Computed values

HfTaV2S8 [P2/m, monoclinic], free-standing 2D crystal, 1L by DFT (LDA) => N(E) within ~0.2 eV of E_F 0.597 states/eV per atom, spin polarization P close to the Fermi level 52.25 %, maximum atom-resolved spin moment 1.075 μ_B
Co2Ni7 (11-20) [P-31m, trigonal], thickness t = 4.2 Å by DFT (LDA) => N(E) within ~0.2 eV of E_F 1.709 states/eV per atom, spin polarization P close to the Fermi level -76.65 %, maximum atom-resolved spin moment 1.743 μ_B
AgCu3 (001) [Imma, orthorhombic], thickness t = 22.1 Å by mBEEF (remark: doubtful) => N(E) within ~0.2 eV of E_F 0.253 states/eV per atom
La3NTeSe (010) [P2_1/m, monoclinic], thickness t = 8.4 Å by r²SCAN+SOC => N(E) within ~0.2 eV of E_F 0.714 states/eV per atom
Ti2AlN (10-10) [P6_3/mmc, hexagonal], thickness t = 10.3 Å by DFT (LDA) => N(E) within ~0.2 eV of E_F 0.763 states/eV per atom
BaZn2InSn, (100) film, about 9 Å thick (on the ordered crystal's own axes), with Tl for the outermost In by hybrid DFT (HSE06) (remark: doubtful) => N(E) within ~0.2 eV of E_F 0.341 states/eV per atom
YAsO (100) [Imm2, orthorhombic], thickness t = 7.8 Å by hybrid DFT (HSE06) => N(E) within ~0.2 eV of E_F 0.131 states/eV per atom
Y2ZrRh3 [P-3m1], (10-10) surface, 4.1 Å film by MS-B86bl => N(E) within ~0.2 eV of E_F 1.000 states/eV per atom